[DFT-r2SCAN] Li2B4O7 (I4_1cd): shear modulus = 46 GPa, Young modulus = 100 GPa